Benchmark for Ti2Co (Fd-3m)

Lattice constant a: calculated: PBEsol 11.07 Å; r2SCAN 11.16 Å | measured: 11.283 Å (cubic)
Band gap: calculated: r2SCAN 0.00 eV; LDA 0.00 eV; PBEsol 0.00 eV; TM 0.00 eV | measured: 0 eV (a metal, no gap)